Computed values

According to DFT-r2SCAN, Mg2InC (Cmmm) has a mass density of 4.01 g/cm3, a decomposition energy (negative if stable) of 221 meV atom⁻¹, a cohesive energy of the solid of 3.24 eV/atom and an electronic DOS g(E_F) of 0.21 per eV per atom. At the r²SCAN+rVV10 level, Mo2Sb2Te (P-4c2, tetragonal) shows a mass density of 9.00 g/cm3, a decomposition energy (negative if stable) of 294 meV atom⁻¹, a cohesive energy of the solid of 3.87 eV/atom and an electronic DOS g(E_F) of 0.03 per eV per atom.